Task: estimate the PBEsol on HSE06 geometries result for Fe_{i} in wurtzite gallium(III) nitride (charge +1, spin 3/2, about C3v symmetry, nucleus: Ga with 4 N at 1.94 to 1.97 Å, 4.06 Å from the atom with the most spin, mean of 3 alike).
Answer: nuclear quadrupole coupling constant (NQCC) of gallium-69 7.40 MHz and Voronoi spin population of the atom 0.007 electrons